[r²SCAN+SOC] In1 Mg1 Zn1 (11-20) in P-6m2, no. 187, 9.3-Å-thick slab: calculated band gap Eg = 0.00 eV
[rev-vdW-DF2] Ca1 Ga1 In6 in P4/mmm, no. 123: N(E) within ~0.4 eV of EF = 0.447 states/eV per atom
[r²SCAN] Al1 As4 In5 P2 in P3m1, no. 156, Sb substitutional on P (Sb_P) (next to 3 Al and 1 In), 1-in-8 replacement: unit-cell parameter a = 4.229 Å, c-axis length = 20.89 Å, avg. dopant–NN distance (4 neighbors) = 2.712 Å, lattice volume change on a per-atom basis = 1.379 %
[r²SCAN+D3(BJ)-ATM] O6 Sb1 Sc1 Zn2 in R3, no. 146, Bi substitutional on Sb (Bi_Sb), 1-in-4 replacement: calculated width of the largest electronic gap close to EF = 2.398 eV, calculated energy gap between occupied and unoccupied states = 2.398 eV